Calculated properties

H abstraction from HCHO* forming HCO* and H* on Ru(0001) functionalized with 2.5 acac per nm², 1.59 nm² cell, acac: acetylacetonate; optB88-vdW//rev-vdW-DF2 (remark: the same calculation in rev-vdW-DF2 missed its lab check on clean surfaces' barriers; an adsorbed state may be short-lived); reverse activation energy relative to the separately adsorbed products 1.04 eV
Mo3Si (Pm-3n, no. 223), Ta(Mo), Δμ_i ≤ 0 and vacancy E_f ≥ 0 as the only bounds on the rich limits, no limits from other compounds; PBEsol on r2SCAN geometries (remark: not checked against measurements); defect formation energy of dissolved Ta, Mo-rich chemical potentials, bulk Ta reference -0.20 eV; defect formation energy of dissolved Ta, Si-rich chemical potentials, bulk Ta reference -0.69 eV
ZnTe (F-43m) with P on 3.12% of the Te sites (5.6×10²⁰ cm⁻³), periodic array of neutral dopants, at the undoped r2SCAN+rVV10 lattice, no spin-orbit coupling; LAK on r2SCAN geometries (remark: the same calculation in HSE06 missed its lab check); optical band gap widening of the undoped host with the same number of holes in the rigid-band model 0.291 eV; conductivity effective mass of the undoped host with the same number of holes in the rigid-band model 0.528 m0; unscreened Drude plasma frequency of the pure host with equivalent rigid-band hole doping 1.21 eV
HfO2 (Pca21, no. 29), (Al(Hf) + N(O)) complex, charge +3, spin 1/2, on the O site with 3 Hf at a mean 2.10 Å, about C1 symmetry, nucleus: Hf with 7 O at 2.08 to 2.28 Å, 3.01 Å from the atom with the most spin; HSE06 (remark: the electron may be partly the host's own; the isotropic part lacks core polarization); ¹⁷⁷Hf HFC principal value A_ii (lowest in magnitude) 4.79 MHz; principal component of A(¹⁷⁷Hf) with the second-largest magnitude 5.04 MHz; largest-magnitude principal value of the ¹⁷⁷Hf hyperfine tensor 7.60 MHz
V_O+H+F near the interface of amorphous SiO2 on amorphous InGaZnO4, 6.4 Å into the a-InGaZnO4 from interface 1; HSE06 (remark: one site in one model; shallow levels aren't counted); lowest-formation-energy charge state across the whole amorphous InGaZnO4 band gap 2 e
CaF2 (Fm-3m), O on F's site next to O on F's site, in its lowest form at each charge; DD-r2SCAN (remark: not checked against measurements); transition level ε(+/0) measured from the VBM 6.64 eV; linear pressure coefficient of ε(+1/0) − E_VBM -30 meV/GPa; pressure coefficient of E_C − ε(+1/0) 101 meV/GPa
amorphous SiO2 with 4.1 OH/nm², band of the bend of OH bonded to Si (mixed with the Si-O stretch of OH bonded to Si; 2 modes per cell) at the reacting site after the step O-H* + O-HfI3* → (O)2HfI2* + HI (earlier: HfI4 binds at O-H and loses I as HI), supercell cross-section 1.5 nm²; PBEsol (remark: not checked against measurements; one small patch, and a learned potential made the glass; the product may have lower forms; less sure, as it couples to atoms that were held; rough, from few k-points); per-cell infrared absorption intensity summed over x and y in the surface plane 1000 km/mol
GaN(10-10) with one NH2 on each surface Ga atom and one H on each surface N atom, Ga atom (in C2H6Ga; bonded to 2 C, and to 2 N of the surface) of the adsorbed product of the step N-H* + GaMe3 → N-GaMe2* + CH4, adsorbed at a surface density of 1.01 × 10¹⁴ per cm²; r2SCAN ΔSCF on r2SCAN+rVV10 geometries (remark: its lab check passed, but had no case like this; its calibration, in a metal, may not carry over; the product may have lower forms); Ga 2p3/2 binding energy (referenced to the vacuum level of the adsorbate-free surface, calibrated to one measured line) 1120.97 eV
Al_6/β-Si3N4(10-10), NH2 density 4.5 nm⁻², NH density 4.5 nm⁻², non-reacted adsorption configuration; HSE06+D3(BJ)//r2SCAN+rVV10 (remark: the same calculation in r2SCAN+rVV10 missed its lab check; the flat form isn't level); energy of the heaped or upright form relative to the flat-lying form -0.77 eV
MgO, (Al(Mg) + Ti(Mg)) complex, charge +1, spin 1, about C2v symmetry, nucleus: O with 1 Al at 1.96 Å, 4 Mg at 2.08 to 2.30 Å and 1 Ti at 2.16 Å, 2.16 Å from the atom with the most spin, mean of 2 alike; r2SCAN on HSE06 geometries; ¹⁷O quadrupole coupling constant -1.30 MHz; spin-up minus spin-down electron count in the atom's Voronoi cell 0.041 electrons
hydrogen-covered silicon (001)-2×1 surface with its in-plane lattice parameter changed by +3.0%, neutral Bi atom on Si's site, periodic surface cell, 2.51 nm²; HSE06-D3(BJ)//r2SCAN+rVV10 (remark: r2SCAN+rVV10 missed its lab check; its electronic state is in doubt); E_seg(9→6), negative = favourable -0.02 eV; E_seg from the 9th to the 1st (top) atomic layer with that site's H going to the gas as ½ H2, negative if favorable -1.26 eV
CuAl2 (I4/mcm, no. 140), (001) cleavage, C16 type, Cu and Al terminations, interplanar spacing at the cut 1.20 Å; RPBE on rescaled r2SCAN geometries (remark: not checked against measurements); relaxed cleavage energy (sum over both faces, 1×1 cell) 2.28 J m-2; rigid W_sep (both faces together, unrelaxed) 2.54 J m-2; ideal cleavage strength (rigid separation, estimated at the opening where the r2SCAN stress peaks) 15.0 GPa
Si(100)-(2×1), with one OH and one H on each dimer, and every OH on the same side of the row, N atom (in C3HCoNO4; bonded to H, O and Co, and to Si of the surface) of reacted Co(CO)3(NO) (turned into C3HCoNO4 (with H from the slab, on Si)), coverage 0.85 per nm²; r2SCAN on r2SCAN+rVV10 geometries (remark: the surface is metastable, as it has a lower form; other products may be lower; less sure, as electrons probably drifted into a level that the hole pulls down); final-state Bader charge of N, including the core-hole charge -0.99 e; number of electrons gained by the adsorbate on core-hole formation from Bader analysis, which overestimates the charge transfer 0.27
polar orthorhombic (Pca21) Hf0.5Zr0.5O2 with Ba on 6.25% of the cation sites and Nb on 12.5% of the cation sites, stress-free, one quasi-random Hf13Zr13Nb4Ba2O64 cell, lowest unconstrained path found for polarization reversal in 32 formula units; r²SCAN (remark: not checked against measurements; the saddle is unconfirmed); switching barrier E_b 6.7 meV per formula unit
aqueous reaction H3PO4 + Ga(NH2)2(NH3)(NHGa(NH2)2(NH3)) → P(O)(OH)2(OGa(NH2)2(NH3)) + Ga(NH2)3(NH3), 1 molar in pure water, molecules treated as undissociated, explicit solvent omitted; DLPNO-CCSD(T)/CBS//B3LYP-D4 plus ωB97M-V/SMD solvation (remark: checked against only a few measurements); Gibbs free energy of reaction at 25 °C -128.7 kJ mol⁻¹
pristine p(2×2)-reconstructed Ge(100) with buckled dimers, C atom (in C6H18N3Zr; bonded to 3 H and N; C-N 1.45 Å; one of 5 alike) of the adsorbed product of the step Zr(NMe2)4 → Zr(NMe2)3* + NMe2*, adsorbed at a surface density of 0.78 × 10¹⁴ per cm²; r2SCAN+rVV10 (remark: the product may have lower forms); minimum bond distance r_min(C–H) 1.09 Å; C-H bond length (max) 1.10 Å; perpendicular height above the outermost heavy atom of the adsorbate-free substrate 4.5 Å